First-principles data

optB88-vdW//rev-vdW-DF2 predicts that a layer of atomically adsorbed nitrogen on the (010) face of NiSi terminated by Ni and Si (indexed with b < a < c) (periodic surface cell of 1.16 square nanometres) (remark: not checked against measurements; the surface itself rearranges) has an adsorbate formation energy averaged over the layer, 8.7 nm⁻², with the chemical potential set by N2(g) of -0.83 eV, an adsorbate formation energy averaged over the layer, 10.4 nm⁻², with the chemical potential set by N2(g) of -0.68 eV, an adsorbate formation energy averaged over the layer, 12.1 nm⁻², with the chemical potential set by N2(g) of -0.59 eV and an adsorbate formation energy averaged over the layer, 13.9 nm⁻², with the chemical potential set by N2(g) of -0.46 eV.

RPBE//rev-vdW-DF2 predicts that a layer of O adatoms on Si-terminated PtSi (011) (axes b < a < c) (periodic surface cell of 1.58 square nanometres) (remark: not checked against measurements; the surface itself rearranges; may be far too high, as forms that rebuild the surface were set aside) has an adsorbate formation energy averaged over the layer, 7.6 nm⁻², with the chemical potential set by O2(g) of -2.61 eV and an adsorbate formation energy averaged over the layer, 10.8 nm⁻², with the chemical potential set by O2(g) of -2.40 eV.

optB88-vdW//rev-vdW-DF2 gives bromine adatom layer on the HfN(100) surface exposing both hafnium and nitrogen (periodic surface cell of 1.03 square nanometres) (remark: not checked against measurements; the program warned about an electronic state) an adsorbate formation energy averaged over the layer, 8.8 nm⁻², with the chemical potential set by Br2(g) of -2.58 eV.

optB88-vdW//rev-vdW-DF2 predicts that an adlayer of atomic B on Ru(10-15) (1.35 nm² cell) (remark: the surface itself rearranges; may be far too high, as forms that rebuild the surface were set aside) has a ΔEf per adsorbate at 17.7 nm^-2 vs. BH3(g) and H2(g), mean of -1.32 eV and a ΔEf per adsorbate at 20.7 nm^-2 vs. BH3(g) and H2(g), mean of -1.26 eV.

rev-vdW-DF2 gives an adlayer of atomic Sc on Sc/Si-terminated ScSi(010) (axes c < a < b) (1.16 nm² cell) (remark: not checked against measurements; lies above a mixture of thinner and denser layers in rev-vdW-DF2; the program warned about an electronic state) an adlayer formation energy per adsorbate at 5.2/nm², with bulk Sc as the reference state of 0.44 eV and an adlayer formation energy per adsorbate at 7.7/nm², with bulk Sc as the reference state of 0.29 eV.

optB88-vdW//rev-vdW-DF2 predicts that F/Ir(111) adlayer system with atomic F (periodic surface cell of 1.03 square nanometres) has an adsorbate formation energy averaged over the layer, 1.0 nm⁻², with the chemical potential set by F2(g) of -2.50 eV, an adsorbate formation energy averaged over the layer, 3.9 nm⁻², with the chemical potential set by F2(g) of -2.49 eV, an adsorbate formation energy averaged over the layer, 5.8 nm⁻², with the chemical potential set by F2(g) of -2.47 eV, an adsorbate formation energy averaged over the layer, 7.8 nm⁻², with the chemical potential set by F2(g) of -2.47 eV, an adsorbate formation energy averaged over the layer, 9.7 nm⁻², with the chemical potential set by F2(g) of -2.45 eV and an adsorbate formation energy averaged over the layer, 11.6 nm⁻², with the chemical potential set by F2(g) of -2.44 eV.

optB88-vdW//rev-vdW-DF2 gives surface-bound (CH3)3CN on the (321) facet of molybdenum (periodic surface cell of 1.11 square nanometres) (remark: not checked against measurements) a coverage-dependent average formation energy per adsorbate, θ = 0.9 nm⁻², relative to CH4, NH3 and H2 in the gas phase of 0.74 eV, a coverage-dependent average formation energy per adsorbate, θ = 1.8 nm⁻², relative to CH4, NH3 and H2 in the gas phase of 0.71 eV, a coverage-dependent average formation energy per adsorbate, θ = 2.7 nm⁻², relative to CH4, NH3 and H2 in the gas phase of 0.73 eV, a coverage-dependent average formation energy per adsorbate, θ = 3.6 nm⁻², relative to CH4, NH3 and H2 in the gas phase of 0.84 eV and a coverage-dependent average formation energy per adsorbate, θ = 4.5 nm⁻², relative to CH4, NH3 and H2 in the gas phase of 1.42 eV.

optB88-vdW//rev-vdW-DF2 gives an adlayer of (CH3)3CN on Si-terminated Mo5Si3(110) (1.01 nm² cell) (remark: not checked against measurements) a coverage-dependent average formation energy per adsorbate, θ = 1.0 nm⁻², relative to CH4, NH3 and H2 in the gas phase of 1.35 eV, a coverage-dependent average formation energy per adsorbate, θ = 2.0 nm⁻², relative to CH4, NH3 and H2 in the gas phase of 1.33 eV, a coverage-dependent average formation energy per adsorbate, θ = 3.0 nm⁻², relative to CH4, NH3 and H2 in the gas phase of 1.66 eV and a coverage-dependent average formation energy per adsorbate, θ = 4.0 nm⁻², relative to CH4, NH3 and H2 in the gas phase of 1.89 eV.

rev-vdW-DF2 gives an adlayer of atomic Br on W(110) (1.14 nm² cell) an adsorbate formation energy averaged over the layer, 8.8 nm⁻², with the chemical potential set by Br2(g) of -2.25 eV and an adsorbate formation energy averaged over the layer, 10.5 nm⁻², with the chemical potential set by Br2(g) of -1.98 eV.

optB88-vdW//rev-vdW-DF2 gives a layer of adsorbed C5H5 on the Al/Ir-terminated IrAl(110) slab (periodic surface cell of 1.02 square nanometres) (remark: not checked against measurements; a forced packing, past saturation) a ΔEf per adsorbate at 4.9 nm^-2 vs. CH4(g) and H2(g), mean of 5.92 eV.

rev-vdW-DF2 gives an adlayer of CN on Ni(111) (0.85 nm² cell) (remark: not checked against measurements; the surface itself rearranges) a coverage-dependent average formation energy per adsorbate, θ = 5.9 nm⁻², relative to CH4, NH3 and H2 in the gas phase of 2.29 eV and a coverage-dependent average formation energy per adsorbate, θ = 7.1 nm⁻², relative to CH4, NH3 and H2 in the gas phase of 2.38 eV.

RPBE//rev-vdW-DF2 predicts that an adlayer of MeCp on Pt(111) (1.29 nm² cell) (remark: not checked against measurements; a forced packing, past saturation) has a ΔEf per adsorbate at 3.9 nm^-2 vs. CH4(g) and H2(g), mean of 8.09 eV.